1. orthorhombic Sr₂Pt₃ZnGe₄ (C222, No. 21), Sn substitutional on Ge (SnGe) (site 3 of 3), on 1 of 12 sublattice sites: optB88-vdW (remark: doubtful: it includes the strain energy of another functional's geometry) substitutional energy 0.03 eV
2. monoclinic Cd₈Se₃Te₅ (Cm, No. 8), Mn substitutional on Cd (MnCd) (site 5 of 5), on 1 of 16 sublattice sites: DFT-PBEsol substitutional energy 0.85 eV
3. Si5C (Cmc21), N substituting for C, 1 in 6: DFT-PBEsol substitutional energy -1.51 eV
4. hexagonal Zr₅Pb₃Se (P6₃/mcm, No. 193), Te substitutional on Se (TeSe), on 1 of 4 sublattice sites: r2SCAN+SOC (remark: doubtful: it includes the strain energy of another functional's geometry) substitutional energy 1.76 eV
5. Ti3Pd4Ag (Pmma), Au substituting for Pd (site 2 of 2), 1 in 16: DFT (r2SCAN) substitutional energy 0.30 eV
6. Hg3ZnS4 (P-43m), Sb substituting for Zn, 1 in 4: DFT (r2SCAN) substitutional energy 2.97 eV
7. monoclinic In₅GaP₅As (Cm, No. 8), Te substitutional on P (TeP) (site 5 of 5), on 1 of 15 sublattice sites: DFT-PBEsol (remark: doubtful) substitutional energy 0.51 eV
8. orthorhombic InGaSb₂ (C222, No. 21), Si substitutional on In (SiIn), on 1 of 8 sublattice sites: OFR2 (remark: doubtful: it includes the strain energy of another functional's geometry) substitutional energy 0.94 eV
9. cubic Ag₃AsSe₄ (P4̄3m, No. 215), Si substitutional on As (SiAs), on 1 of 4 sublattice sites: r2SCAN+SOC (remark: doubtful: it includes the strain energy of another functional's geometry) substitutional energy -1.39 eV
10. monoclinic BaH₄O₂I₂ (C2/c, No. 15), Te substitutional on I (TeI), on 1 of 8 sublattice sites: DFT-PBEsol substitutional energy 2.48 eV
11. monoclinic In₇GaP₆Sb₂ (Cm, No. 8), Ge substitutional on In (GeIn) (site 4 of 5), on 1 of 14 sublattice sites: r2SCAN+D3(BJ) (remark: doubtful) substitutional energy 1.37 eV
12. orthorhombic LaCuHf₂N₄ (Cmcm, No. 63), Sr substitutional on La (SrLa), on 1 of 6 sublattice sites: vdW-DF-C09 (remark: doubtful: it includes the strain energy of another functional's geometry) substitutional energy 1.52 eV